r2SCAN+rVV10 predicts that lithium gallium selenide (LiGaSe₂) in P4₁2₁2, No. 92 has a mass density of 4.08 g/cm^3, a formation energy ΔEcp relative to the most competing phases of 47 meV/atom and a cohesive energy of 3.51 eV/atom. Measurements on LiGaSe2 (Pna21) find a density of 4.24 g/cm³ (single crystal, calculated from X-ray cell).

r2SCAN meta-GGA gives lithium neptunium nitride (Li₃NpN₃) in Pm3̄m, No. 221 a net spin moment of 0.00 μB/atom.

r2SCANh gives TmCuS2 in Pnma (remark: 4f moments left out) a net spin moment of 0.00 μB/atom.

r2SCAN+rVV10 predicts that calcium tin antimonide (Ca₅SnSb₂) in Pnma, No. 62 (non-spin-polarized) has a mass density of 3.67 g/cm^3 and a cohesive energy of 3.55 eV/atom.

r2SCAN meta-GGA predicts that GeSiV in P3₂12, No. 153 has a mass density of 6.24 g/cm^3, a formation energy ΔEcp relative to the most competing phases of 109 meV/atom, a cohesive energy of 4.67 eV/atom and a density of states at the Fermi energy of 0.44 per eV per atom.

HSE06 hybrid DFT gives Mn7Zr2S11 in C2/m a calculated bandgap of 1.48 eV.

r2SCAN+U predicts that Cs2Mo6O19 in Fm-3m has a net spin moment of 0.00 μB/atom.

r2SCAN meta-GGA predicts that CuLiO₆P₂ in C2/c, No. 15 has a net spin moment of 0.00 μB/atom.